- gas-phase reaction SiBr4 + H2S → SiBr3(SH) + HBr: transition-state theory on CCSD(T)//PBE0-D3(BJ) (remark: not checked against measurements; the barrier from the reactants' complex may be much higher) log10 of the reaction frequency per molecule (s⁻¹) in 100 Pa of co-reactant at 200 °C -14.0, log10 of the reaction frequency per molecule (s⁻¹) in 100 Pa of co-reactant at 300 °C -11.0, log10 of the reaction frequency per molecule (s⁻¹) in 100 Pa of co-reactant at 400 °C -8.9
- gas-phase reaction Y(OMe)3 + NH3 → Y(NH2)(OMe)2 + MeOH: transition-state theory on r2SCAN-D4//ωB97M-V (remark: not checked against measurements; the saddle lies below the separated products; the reactants first form a complex; the barrier from the reactants' complex may be much higher) log10 of the reaction frequency per molecule (s⁻¹) in 100 Pa of co-reactant at 200 °C -2.1, log10 of the reaction frequency per molecule (s⁻¹) in 100 Pa of co-reactant at 300 °C -0.5, log10 of the reaction frequency per molecule (s⁻¹) in 100 Pa of co-reactant at 400 °C 0.7
- gas-phase reaction SnEt4 + H2O → SnEt3(OH) + C2H6: transition-state theory on CCSD(T)//PBE0-D3(BJ) (remark: not checked against measurements; the barrier from the reactants' complex may be much higher) log10 of the reaction frequency per molecule (s⁻¹) in 100 Pa of co-reactant at 200 °C -13.9, log10 of the reaction frequency per molecule (s⁻¹) in 100 Pa of co-reactant at 300 °C -11.0, log10 of the reaction frequency per molecule (s⁻¹) in 100 Pa of co-reactant at 400 °C -8.9
- gas-phase reaction InMe2(OiPr) + HF → InMeF(OiPr) + CH4: transition-state theory on ωB97M(2)//PBE0-D3(BJ) (remark: not checked against measurements; the barrier from the reactants' complex may be much higher) log10 of the reaction frequency per molecule (s⁻¹) in 100 Pa of co-reactant at 200 °C -0.6, log10 of the reaction frequency per molecule (s⁻¹) in 100 Pa of co-reactant at 300 °C 0.0, log10 of the reaction frequency per molecule (s⁻¹) in 100 Pa of co-reactant at 400 °C 0.4
- gas-phase reaction Ti(OiPr)4 + H2S → Ti(OiPr)3(SH) + iPrOH: transition-state theory on ωB97M-V//PBE0-D3(BJ) (remark: not checked against measurements; the saddle lies below the separated products; the barrier from the reactants' complex may be much higher) log10 of the reaction frequency per molecule (s⁻¹) in 100 Pa of co-reactant at 200 °C -2.2, log10 of the reaction frequency per molecule (s⁻¹) in 100 Pa of co-reactant at 300 °C -1.5, log10 of the reaction frequency per molecule (s⁻¹) in 100 Pa of co-reactant at 400 °C -1.0
- gas-phase reaction Ge(NMe2)4 + H2O → Ge(NMe2)3(OH) + HNMe2: transition-state theory on ωB97M-V//PBE0-D3(BJ) (remark: not checked against measurements; the barrier from the reactants' complex may be much higher) log10 of the reaction frequency per molecule (s⁻¹) in 100 Pa of co-reactant at 200 °C -5.6, log10 of the reaction frequency per molecule (s⁻¹) in 100 Pa of co-reactant at 300 °C -4.1, log10 of the reaction frequency per molecule (s⁻¹) in 100 Pa of co-reactant at 400 °C -3.1
- gas-phase reaction Zr(NEt2)4 + HF → ZrF(NEt2)3 + HNEt2: transition-state theory on r2SCAN-D4//PBE0-D3(BJ) (remark: not checked against measurements; the reactants first form a complex; the barrier from the reactants' complex may be much higher) log10 of the reaction frequency per molecule (s⁻¹) in 100 Pa of co-reactant at 300 °C 6.8, log10 of the reaction frequency per molecule (s⁻¹) in 100 Pa of co-reactant at 400 °C 6.0
- gas-phase reaction Te(tBu)2 + HF → Te(tBu)F + isobutane: transition-state theory on CCSD(T)//PBE0-D3(BJ) (remark: not checked against measurements; the barrier from the reactants' complex may be much higher) log10 of the reaction frequency per molecule (s⁻¹) in 100 Pa of co-reactant at 200 °C -20.4, log10 of the reaction frequency per molecule (s⁻¹) in 100 Pa of co-reactant at 300 °C -16.3, log10 of the reaction frequency per molecule (s⁻¹) in 100 Pa of co-reactant at 400 °C -13.4
- gas-phase reaction Al(iBu)3 + H2O → Al(iBu)2(OH) + isobutane: transition-state theory on CCSD(T)//PBE0-D3(BJ) (remark: not checked against measurements; the reactants first form a complex; the barrier from the reactants' complex may be much higher) log10 of the reaction frequency per molecule (s⁻¹) in 100 Pa of co-reactant at 200 °C 3.3, log10 of the reaction frequency per molecule (s⁻¹) in 100 Pa of co-reactant at 300 °C 3.2, log10 of the reaction frequency per molecule (s⁻¹) in 100 Pa of co-reactant at 400 °C 3.1
- the gas-phase reaction Sn(tBu)(NMe2)3 + H2O → Sn(NMe2)3(OH) + isobutane: transition-state theory on r2SCAN-D4//PBE0-D3(BJ) (remark: not checked against measurements; the barrier from the reactants' complex may be much higher) log10 of the reaction frequency per molecule (s⁻¹) in 100 Pa of co-reactant at 200 °C -12.2, log10 of the reaction frequency per molecule (s⁻¹) in 100 Pa of co-reactant at 300 °C -9.6, log10 of the reaction frequency per molecule (s⁻¹) in 100 Pa of co-reactant at 400 °C -7.8
- the gas-phase reaction Ta(NtBu)(NEt2)3 + NH3 → Ta(NtBu)(NH2)(NEt2)2 + HNEt2: transition-state theory on ωB97M(2)//PBE0-D3(BJ) (remark: not checked against measurements; the barrier from the reactants' complex may be much higher) log10 of the reaction frequency per molecule (s⁻¹) in 100 Pa of co-reactant at 200 °C -2.7, log10 of the reaction frequency per molecule (s⁻¹) in 100 Pa of co-reactant at 300 °C -1.9, log10 of the reaction frequency per molecule (s⁻¹) in 100 Pa of co-reactant at 400 °C -1.4
- gas-phase reaction Zr(OtBu)4 + H2S → Zr(OtBu)3(SH) + tBuOH: transition-state theory on ωB97M-V//PBE0-D3(BJ) (remark: not checked against measurements; the saddle lies below the separated products; the barrier from the reactants' complex may be much higher) log10 of the reaction frequency per molecule (s⁻¹) in 100 Pa of co-reactant at 200 °C -1.1, log10 of the reaction frequency per molecule (s⁻¹) in 100 Pa of co-reactant at 300 °C -0.9, log10 of the reaction frequency per molecule (s⁻¹) in 100 Pa of co-reactant at 400 °C -0.7
- gas-phase reaction CoF2 + H2 → CoHF + HF: transition-state theory on ωB97M(2)//PBE0-D3(BJ) (remark: not checked against measurements; the saddle lies below the separated products; oxidative addition wasn't searched) log10 of the reaction frequency per molecule (s⁻¹) in 100 Pa of co-reactant at 200 °C -5.5, log10 of the reaction frequency per molecule (s⁻¹) in 100 Pa of co-reactant at 300 °C -3.7, log10 of the reaction frequency per molecule (s⁻¹) in 100 Pa of co-reactant at 400 °C -2.4
- the gas-phase reaction Mg(NMe2)2 + NH3 → Mg(NH2)(NMe2) + HNMe2: transition-state theory on ωB97M-V//PBE0-D3(BJ) (remark: not checked against measurements; the saddle lies below the separated products; the reactants first form a complex; the barrier from the reactants' complex may be much higher) log10 of the reaction frequency per molecule (s⁻¹) in 100 Pa of co-reactant at 400 °C 6.8
- the gas-phase reaction MoI3 + SiH4 → MoHI2 + SiH3I: transition-state theory on ωB97M(2)//PBE0-D3(BJ) (remark: not checked against measurements; the saddle lies below the separated products; oxidative addition wasn't searched) log10 of the reaction frequency per molecule (s⁻¹) in 100 Pa of co-reactant at 200 °C -2.8, log10 of the reaction frequency per molecule (s⁻¹) in 100 Pa of co-reactant at 300 °C -1.8, log10 of the reaction frequency per molecule (s⁻¹) in 100 Pa of co-reactant at 400 °C -1.1
- gas-phase reaction Si2H6 + H2O → SiH3(OH) + SiH4: transition-state theory on r2SCAN-D4//PBE0-D3(BJ) (remark: not checked against measurements; the barrier from the reactants' complex may be much higher) log10 of the reaction frequency per molecule (s⁻¹) in 100 Pa of co-reactant at 200 °C -13.2, log10 of the reaction frequency per molecule (s⁻¹) in 100 Pa of co-reactant at 300 °C -10.2, log10 of the reaction frequency per molecule (s⁻¹) in 100 Pa of co-reactant at 400 °C -8.2
- gas-phase reaction La(iPrCp)3 + HF → La(iPrCp)2F + iPrCpH: transition-state theory on r2SCAN-D4//PBE0-D3(BJ) (remark: not checked against measurements; the saddle lies below the separated products; the reactants first form a complex; the barrier from the reactants' complex may be much higher; at the collision or kT/h limit) log10 of the reaction frequency per molecule (s⁻¹) in 100 Pa of co-reactant at 200 °C 6.9
- the gas-phase reaction SiHMe(OEt)2 + HF → SiHMeF(OEt) + EtOH: transition-state theory on ωB97M-V//PBE0-D3(BJ) (remark: not checked against measurements; the barrier from the reactants' complex may be much higher) log10 of the reaction frequency per molecule (s⁻¹) in 100 Pa of co-reactant at 200 °C -3.0, log10 of the reaction frequency per molecule (s⁻¹) in 100 Pa of co-reactant at 300 °C -2.1, log10 of the reaction frequency per molecule (s⁻¹) in 100 Pa of co-reactant at 400 °C -1.5
- the gas-phase reaction Y(NEt2)3 + NH3 → Y(NH2)(NEt2)2 + HNEt2: transition-state theory on PBE0-D3(BJ) (remark: not checked against measurements; the saddle lies below the separated products; the reactants first form a complex; the barrier from the reactants' complex may be much higher; at the collision or kT/h limit) log10 of the reaction frequency per molecule (s⁻¹) in 100 Pa of co-reactant at 400 °C 6.9
- gas-phase reaction AlMeCl2 + H2O → AlCl2(OH) + CH4: transition-state theory on PBE0-D3(BJ) (remark: not checked against measurements; the reactants first form a complex; the barrier from the reactants' complex may be much higher) log10 of the reaction frequency per molecule (s⁻¹) in 100 Pa of co-reactant at 200 °C 4.3, log10 of the reaction frequency per molecule (s⁻¹) in 100 Pa of co-reactant at 300 °C 4.0, log10 of the reaction frequency per molecule (s⁻¹) in 100 Pa of co-reactant at 400 °C 3.8
- gas-phase reaction Co(EtCp)2 + HF → Co(EtCp)F + EtCpH: transition-state theory on r2SCAN-D4//PBE0-D3(BJ) (remark: not checked against measurements; the saddle lies below the separated products; a ground state's spin is unsure; the products need a change of spin; the barrier from the reactants' complex may be much higher) log10 of the reaction frequency per molecule (s⁻¹) in 100 Pa of co-reactant at 200 °C -4.2, log10 of the reaction frequency per molecule (s⁻¹) in 100 Pa of co-reactant at 300 °C -3.0, log10 of the reaction frequency per molecule (s⁻¹) in 100 Pa of co-reactant at 400 °C -2.1
- gas-phase reaction B(OiPr)3 + H2S → B(OiPr)2(SH) + iPrOH: transition-state theory on ωB97M(2)//PBE0-D3(BJ) (remark: not checked against measurements; the barrier from the reactants' complex may be much higher) log10 of the reaction frequency per molecule (s⁻¹) in 100 Pa of co-reactant at 200 °C -11.1, log10 of the reaction frequency per molecule (s⁻¹) in 100 Pa of co-reactant at 300 °C -8.8, log10 of the reaction frequency per molecule (s⁻¹) in 100 Pa of co-reactant at 400 °C -7.1
- gas-phase reaction Si(NEt2)4 + NH3 → Si(NH2)(NEt2)3 + HNEt2: transition-state theory on r2SCAN-D4//PBE0-D3(BJ) (remark: not checked against measurements; the barrier from the reactants' complex may be much higher) log10 of the reaction frequency per molecule (s⁻¹) in 100 Pa of co-reactant at 200 °C -17.5, log10 of the reaction frequency per molecule (s⁻¹) in 100 Pa of co-reactant at 300 °C -14.1, log10 of the reaction frequency per molecule (s⁻¹) in 100 Pa of co-reactant at 400 °C -11.7
- gas-phase reaction Ru(allyl)2(cod) + NH3 → Ru(allyl)(NH2)(cod) + propene, cod: 1,5-cyclooctadiene: transition-state theory on CCSD(T)//PBE0-D3(BJ) (remark: not checked against measurements; the barrier from the reactants' complex may be much higher) log10 of the reaction frequency per molecule (s⁻¹) in 100 Pa of co-reactant at 200 °C -15.0, log10 of the reaction frequency per molecule (s⁻¹) in 100 Pa of co-reactant at 300 °C -11.9, log10 of the reaction frequency per molecule (s⁻¹) in 100 Pa of co-reactant at 400 °C -9.6
- gas-phase reaction Al(tBu)3 + HF → Al(tBu)2F + isobutane: transition-state theory on ωB97M(2)//PBE0-D3(BJ) (remark: not checked against measurements; the reactants first form a complex; the barrier from the reactants' complex may be much higher) log10 of the reaction frequency per molecule (s⁻¹) in 100 Pa of co-reactant at 200 °C 5.2, log10 of the reaction frequency per molecule (s⁻¹) in 100 Pa of co-reactant at 300 °C 4.8, log10 of the reaction frequency per molecule (s⁻¹) in 100 Pa of co-reactant at 400 °C 4.5
- gas-phase reaction GeCp2 + H2O → GeCp(OH) + CpH: transition-state theory on CCSD(T)//PBE0-D3(BJ) (remark: not checked against measurements; the barrier from the reactants' complex may be much higher) log10 of the reaction frequency per molecule (s⁻¹) in 100 Pa of co-reactant at 200 °C -5.1, log10 of the reaction frequency per molecule (s⁻¹) in 100 Pa of co-reactant at 300 °C -3.8, log10 of the reaction frequency per molecule (s⁻¹) in 100 Pa of co-reactant at 400 °C -2.9
- the gas-phase reaction MoO2I2 + H2 → MoO2HI + HI: transition-state theory on CCSD(T)//ωB97M-V (remark: not checked against measurements) log10 of the reaction frequency per molecule (s⁻¹) in 100 Pa of co-reactant at 200 °C -12.1, log10 of the reaction frequency per molecule (s⁻¹) in 100 Pa of co-reactant at 300 °C -9.2, log10 of the reaction frequency per molecule (s⁻¹) in 100 Pa of co-reactant at 400 °C -7.2
- gas-phase reaction Sn(Me-amd)2 + H2O → Sn(OH)(Me-amd) + HMe-amd, Me-amd: N,N'-dimethylacetamidinato: transition-state theory on ωB97M(2)//PBE0-D3(BJ) (remark: not checked against measurements; the saddle lies below the separated products; the reactants first form a complex; the barrier from the reactants' complex may be much higher) log10 of the reaction frequency per molecule (s⁻¹) in 100 Pa of co-reactant at 200 °C 3.1, log10 of the reaction frequency per molecule (s⁻¹) in 100 Pa of co-reactant at 300 °C 2.8, log10 of the reaction frequency per molecule (s⁻¹) in 100 Pa of co-reactant at 400 °C 2.7
- gas-phase reaction In(OEt)3 + H2O → In(OH)(OEt)2 + EtOH: transition-state theory on PBE0-D3(BJ) (remark: not checked against measurements; the saddle lies below the separated products; the reactants first form a complex; the barrier from the reactants' complex may be much higher) log10 of the reaction frequency per molecule (s⁻¹) in 100 Pa of co-reactant at 400 °C 6.2
- the gas-phase reaction SiBr4 + NH3 → SiBr3(NH2) + HBr: transition-state theory on r2SCAN-D4//PBE0-D3(BJ) (remark: not checked against measurements; the barrier from the reactants' complex may be much higher) log10 of the reaction frequency per molecule (s⁻¹) in 100 Pa of co-reactant at 200 °C -3.2, log10 of the reaction frequency per molecule (s⁻¹) in 100 Pa of co-reactant at 300 °C -2.1, log10 of the reaction frequency per molecule (s⁻¹) in 100 Pa of co-reactant at 400 °C -1.4
- gas-phase reaction Zr(NEtMe)4 + H2O → Zr(NEtMe)3(OH) + HNEtMe: transition-state theory on ωB97M-V//PBE0-D3(BJ) (remark: not checked against measurements; the reactants first form a complex; the barrier from the reactants' complex may be much higher) log10 of the reaction frequency per molecule (s⁻¹) in 100 Pa of co-reactant at 200 °C 4.8, log10 of the reaction frequency per molecule (s⁻¹) in 100 Pa of co-reactant at 300 °C 4.3, log10 of the reaction frequency per molecule (s⁻¹) in 100 Pa of co-reactant at 400 °C 4.0
- gas-phase reaction SiH2Me2 + NH3 → SiHMe2(NH2) + H2: transition-state theory on PBE0-D3(BJ) (remark: not checked against measurements; the barrier from the reactants' complex may be much higher) log10 of the reaction frequency per molecule (s⁻¹) in 100 Pa of co-reactant at 200 °C -14.3, log10 of the reaction frequency per molecule (s⁻¹) in 100 Pa of co-reactant at 300 °C -11.3, log10 of the reaction frequency per molecule (s⁻¹) in 100 Pa of co-reactant at 400 °C -9.2